With HSE06, we obtain for a neutral oxygen interstitial (O_i) in Sc5AlN6 (P-3m1) (48-atom cell, from the pure elements) (remark: doubtful: it includes the strain energy of another functional's geometry) an energy of formation of 0.76 eV.
With r2SCAN, we obtain for a film with its surfaces parallel to the (010) planes of CaAuZn2 (about 10 Å thick (on the ordered crystal's own axes), with Li for the outermost Ca) (remark: doubtful) a density of states N(E) averaged over approximately E_F ± 0.2 eV of 0.355 states/eV per atom.
With mBEEF, we obtain for Bi substituting for Sb in Hf4AlC2Sb (P-6m2) (1 in 4) (remark: doubtful: it includes the strain energy of another functional's geometry) a ΔE_sub of 0.74 eV.
With MACE-MPA-0 (machine-learned potential), we obtain for Cs2LiAgBr2Cl2 (Pmm2) an ω_max(Γ) of the simulation cell of 309.3 cm⁻¹.
Calculations on a neutral scandium vacancy (V_Sc) (8-fold site) in Sc4PdAg3 (P4/mmm) (32-atom cell) with r2SCAN yield a density of states N(E) averaged over approximately E_F ± 0.4 eV of 0.803 states/eV per atom.
Calculations on the (101) surface of BaAl2Si2 (I4/mmm) (12.0 Å film) with LDA yield a work function Φ of 4.14 eV.
With PBEsol, we obtain for a titanium dopant on a silver site (Ti_Ag) (6-fold site) in Ag4TeO4S (P2_13) (1 in 16) an average distance from the dopant site to its nearest neighbor of 1.915 angstrom and an atomic volume change ΔΩ/Ω_0 of 2.645 %.
Calculations on InAl5Se5S (Cm) with r²SCAN+D3(BJ) yield a hole effective mass (harmonic mean over directions) of 0.493 m_0.
With BEEF-vdW, we obtain for a neutral sulfur vacancy (V_S) in Li2PbSnS2Se2 (C2) (32-atom cell, from the pure elements) (remark: doubtful: it includes the strain energy of another functional's geometry) an energy of formation of 1.41 eV.
With HSE06, we obtain for the (100) surface of LaCoN3 (P-1) (8.1 Å film) a valence band maximum below the vacuum level of 3.41 eV.
Calculations on LaPt2ZnSi(1 0 0) (P4/nmm) (6.3 Å film) with PBEsol yield a density of states N(E) averaged over approximately E_F ± 0.2 eV of 0.498 states/eV per atom.
Calculations on a zirconium dopant on a nickel site (Zr_Ni) (14-fold site) in Ni2Ge (dinickel germanide) (P6_3/mmc) (1 in 24) with LDA yield a density of states N(E) averaged over approximately E_F ± 0.4 eV of 0.578 states/eV per atom.